Calculated properties

ordered Hf₀.₅Zr₀.₅O₂ (space group No. 7), W–O complex (W_Hf–Oᵢ), polar orthorhombic phase, Hf and Zr in alternate (001) planes, charge -1, spin 1/2, about C1 symmetry, nucleus: Zr with 7 O at 2.05 to 2.28 Å, 3.48 Å from the atom with the most spin; DD-PBE0 on HSE06 geometries (remark: hardly checked against measurements for such a metal; the isotropic part lacks core polarization); Zr-91 spin-dipolar hyperfine constant A_dip (A∥ = A_iso + 2A_dip): -0.94 MHz
polar orthorhombic (Pca21) ZrO₂ with Nd on 6.25% of the cation sites and compensating vacancies on 1.56% of the O sites, +2% biaxially strained (001) film, disorder represented by a single Zr₃₀Nd₂O₆₃ SQS, concerted polarization flip via Pbcm as the oxygens pass between cations from one side of their plane to the other; r2SCAN (remark: not checked against measurements); transition-state energy for polarization switching, relative to the initial polar state: 152.8 meV per formula unit; energy of the switched state relative to the initial state, with the dopant sites unchanged: 5.5 meV per formula unit; half the switched polarization along c: 71.8 μC/cm2
SiO2 on Si(110), Si atom (bonded to 3 O at 1.61 to 1.63 Å and 1 Si at 2.32 Å; bonded to the added O; 1.3 Å into the amorphous SiO2 from the interface) at a Si dangling bond (backed by two O and one Si) with added OH (charge 0; 1.6 Å into the amorphous SiO2 from the interface) in a stack; PBEsol ΔSCF on HSE06 geometries (remark: atoms' shifts narrowly missed their lab check; one small model of the interface; the frozen core made Si's shifts 12% too large in test molecules; includes this model's interface dipole); Si 2p BE shift (zero at the mean line inside defect-free Si): 2.11 eV; Si 2p ΔBE (initial-state part, ref. mean BE inside the Si without the defect): 0.78 eV; core-hole relaxation contribution to the Si 2p photoelectron binding-energy shift, with zero at the mean line inside the defect-free silicon: 1.33 eV
amorphous In-Ga oxide (In:Ga = 1:1), O atom (bonded to 2 In and 1 Ga; 3.33 Å from the defect) at an O vacancy holding one H (charge -1; as H on metal; the missing O was bonded to 1 In and 3 Ga; nearest metals In at 1.5 Å, Ga at 1.7 Å, Ga at 2.1 Å, Ga at 2.7 Å and Ga at 3.0 Å); LAK on r²SCAN geometries (remark: such values missed their lab check; a learned potential made the glass; metals trap two of the electrons, and in HSE06 such forms are almost never as stable as charge +1; includes a lasting rearrangement of the glass); ¹⁷O C_Q: 3.79 MHz
GaN(0001) with three F for every four top Ga atoms, reaction Ga* + F* + H2(g) → GaH* + HF(g) at a top Ga atom (originally bonded to 3 N and 3 F), 1.40 nm² supercell; r²SCAN+rVV10 (remark: not checked against measurements; the polar slab has an unscreened field); reaction energy of ligand uptake: 0.95 eV
the reaction Si2Cl6* → 2 SiCl3* on Si-terminated PtSi(011) (axes b < a < c) precovered with 3.8 PF3 per nm², 1.58 nm² cell; harmonic transition-state theory on rev-vdW-DF2 (remark: this method missed its lab check on clean surfaces' barriers; the layer has a lower arrangement that the search missed; the surface itself rearranges; only an estimate, as no saddle converged; may be too fast, as any rise to the separated fragments isn't counted); log10 of the forward rate coefficient in s⁻¹ at 200 °C: 0.2; log10 of the forward rate coefficient in s⁻¹ at 300 °C: 2.1; log10 of the forward rate coefficient in s⁻¹ at 400 °C: 3.5; log10 of the reactive uptake coefficient at 300 °C, excluding site blocking by the layer: -11.2
TiC/Ga₀.₆₇Sc₀.₃₃N/TiC stack in short circuit ((0001)-oriented wurtzite film, Ti-terminated (111) electrodes), monodomain ordered-alloy slab of 8 cation planes, minority cations forming zigzag chains, NaCl-structure TiC strained to be commensurate with the slab; r²SCAN+rVV10 (remark: this method missed its lab check; the electrode is strained by up to 6.3%; an interface reacted; rough, as the potential in the film isn't linear; includes any change in the interface's bonding); Φ_n(P away from electrode) − Φ_n(P toward electrode): 0.54 eV; eff. screening length: 0.021 Å
ZrO₂:(La,H) in the polar Pca2₁ phase, 6.25% cation-site La and 3.12% anion-site H, zero stress, single Zr₃₀La₂O₆₂H₂ SQS, lowest-energy unconstrained switching path found, 32 f.u. reversed; HSE06 on r²SCAN+rVV10 geometries (remark: not checked against measurements); transition-state energy for polarization switching, relative to the initial polar state: 47.1 meV per formula unit
amorphous In-Zn-O with In:Zn = 5:1, In atom (bonded to 6 O; 3.59 Å from the defect) at an O vacancy holding one H (charge -1; as H on metal; the missing O was bonded to 4 In; nearest metals In at 1.7 Å, In at 2.4 Å, In at 2.4 Å, In at 2.8 Å and Zn at 3.4 Å); HSE06 on r²SCAN geometries (remark: such values missed their lab check, which had only other elements; a learned potential made the glass; metals trap two of the electrons, and in HSE06 such forms are almost never as stable as charge +1); C_Q (e²qQ/h) of ¹¹⁵In: 155 MHz
gas-phase reaction between Sn(CH₃)₄ and atomic Br yielding Sn(CH₂)(CH₃)₃ and HBr by abstraction; r²SCAN-D4//ωB97X-D3(BJ); ΔH_rxn at 298 K: 45.0 kJ mol⁻¹
amorphous indium gallium zinc oxide with an atomic ratio of In:Ga:Zn = 1:2:1, Ga atom (bonded to 4 O at 1.79 to 1.95 Å), sample 6, generated by quenching, no defect introduced; r2SCAN (remark: such values missed their lab check; a learned potential made the glass); C_Q (e²qQ/h) of ⁷¹Ga: -23.7 MHz; electric field gradient asymmetry parameter: 0.53
HCl attack on an Al(OH)₂(H₂O)-OAl(OH)₂(H₂O) cluster representing Al₂O₃ with Al–O bond rupture in aqueous medium, extra explicit H2O: 3, etchant: 1 mol/L, preassociated, pathway: metal binds incoming ligand first; ωB97M-V/SMD//B3LYP-D4 (remark: this method missed its lab check; the change with temperature is unreliable; the vibrations don't confirm a saddle; the metal has fewer neighbors than in many solids, so may react far more easily than its film; the metal may hold too few waters; ωB97M-V's barriers on metals are below measured ones; forms with a further bridge, which can be much lower, were left out); Δ‡G at 80 °C (greatest increase from the reactants or any preceding local minimum): 52.3 kJ mol⁻¹; log10 k (Eyring, per bond, k in s⁻¹, 80 °C, 1 M preassociated etchant): 5.1